{"formula": "a-InGaZnO4 at a low density of 5.53 g/cm³", "case": "O atom (bonded to 1 In, 1 Ga and 1 Zn at 1.81 to 2.10 Å) (the higher in coupling of 2 such), defect-free, quenched sample 1", "xc": "r2SCAN with semicore states", "remark": "such values missed their lab check; a learned potential made the glass", "¹⁷O quadrupolar coupling constant C_Q [MHz]": 5.04}
{"formula": "methylated amorphous SiO2 (a model of SiOCH), with 2.8 Si-CH3 and 1.4 OH per nm²", "case": "inhibitor layer of acetylacetone (enol) (bound by Hacac + OH* → C5H7O2* + H2O), 1.45 nm² cell", "xc": "r2SCAN+rVV10", "remark": "this method missed its lab check on layers' densities and losses; another form might fill its gaps; one patch of a glass that a learned potential made; the slab may have a lower form; this layer may not form", "number of molecules per unit area at saturation (until sites run out or further molecules gain over 0.8 eV less than the first) [molecules per nm²]": 0.7}